Formula; Space group; System; Theory; Remark; Result
amorphous Si3N4 with 4.3 NH2 and 4.3 NH per nm², carrying the product of Ru(tmm)(CO)3 → Ru(tmm)(CO)2* + CO; -; reaction Ru(tmm)(CO)2* + H2 → Ru(tmm)(CO)2(H2) (which leaves the surface), 1.16 nm² cell, gas at 10 Pa; transition-state theory on r²SCAN+rVV10; "not checked against measurements; a higher saddle may lie on the way; its edge-sharing tetrahedra may be unusually reactive; one patch of a glass that a learned potential made; the slab has a lower form"; "Arrhenius activation energy of the reaction from the adsorbed state (250 °C) 0.98 eV; log10 of the prefactor of the reaction from the adsorbed state in s⁻¹ (250 °C) 12.8; log10 of the rate constant of the reaction from the adsorbed state in s⁻¹ (250 °C) 3.4; log10 of the reverse rate constant in s⁻¹ (250 °C) 6.7; log10 of the reaction probability per collision (250 °C) -9.7"
(-111)-oriented monoclinic ZrO2 after surface hydroxylation (4.5 × 10¹⁴ OH/cm² in bridging sites); -; reacted ClF3 (split into ClF (on O) and 2 × F (on Zr)), adsorbed at an areal density of 0.75/nm²; r²SCAN on r²SCAN+rVV10 geometries; other products may be lower; shift of the vacuum level by the adsorbate (relative to the adsorbate-free surface) 0.75 eV
α-antimony telluride; -; Ge on the Sb site; DD-RSH-CAM; -; "distance from the Ge atom to its nearest neighbour, Te (charge -1) 2.88 Å; displacement of the Ge atom from the lattice site (charge -1) 0.01 Å"
clean Cu(111); -; "Zn atom (in C2H5Zn; bonded to C, and to 3 Cu of the surface) of reacted ZnEt2 (split into C2H5Zn (on Cu) and C2H5 (on Cu)), adsorbed at an areal density of 0.67/nm²"; r²SCAN ΔSCF on r²SCAN+rVV10 geometries; "not checked against measurements; other products may be lower"; "core-level Zn 2p3/2 binding-energy shift (relative to Zn bonded to 2 C in gaseous ZnEt2, after adding the adsorbate-free surface's work function) -2.31 eV; initial-state part of the Zn 2p3/2 shift (relative to Zn bonded to 2 C in gaseous ZnEt2, after adding the adsorbate-free surface's work function) 0.73 eV; final-state (screening) part of the Zn 2p3/2 shift (relative to Zn bonded to 2 C in gaseous ZnEt2, after adding the adsorbate-free surface's work function) -3.04 eV"
clean Ru(0001); -; "surface Ru atom (bonded to 9 Ru, and to S of the adsorbate; 0.1 Å above the adsorbate-free surface's top heavy atom; one of 3 alike) beside adsorbed atomic S, adsorbed at an areal density of 0.99/nm²"; r²SCAN ΔSCF on r²SCAN+rVV10 geometries; -; "core-level Ru 3d5/2 binding energy (from the Fermi level, calibrated to one measured line) 279.73 eV; core-level Ru 3d5/2 binding-energy shift (relative to the substrate's own line) -0.26 eV; initial-state part of the Ru 3d5/2 shift (relative to the substrate's own line) -0.21 eV; final-state (screening) part of the Ru 3d5/2 shift (relative to the substrate's own line) -0.05 eV"
IGZO; P2/m; complex of a H interstitial and Sn on the Ga site, ordered cation arrangement, net magnetization 1 μB (q = +1), 0 μB (q = 0), local-minimum rather than ground-state structure for q = 0; DD-r²SCAN; "one charge is never the lowest (negative U); the pair isn't bound at some charges"; "mass-weighted displacement ΔQ between the charge states (+1/0) 5.65 amu^½ Å; largest displacement of an atom between the charge states (+1/0) 0.97 Å"
perovskite SrTiO3 with 4 Zr for Ti in 8 formula units; -; one quasi-random cell, stress-free, space group Cc, pseudocubic axes a ≤ b ≤ c, single domain at 0 K and fixed strain; r²SCAN+rVV10 with PBEsol's Born charges and ε∞; "this method missed its lab check; the cell is polar, so this may be a frozen ferroelectric's response; omits the quantum motion that keeps real SrTiO3 non-polar"; "mean static permittivity 63.7; static permittivity along a 70.5; static permittivity along b 60.3; static permittivity along c 60.3"
carbon-doped HfO2, antipolar orthorhombic phase (Pbca), dopant concentration 12.5% of cation sites; -; zero pressure, one Hf28C4O64 SQS; r²SCAN+rVV10; -; volume per cation site 33.19 Å³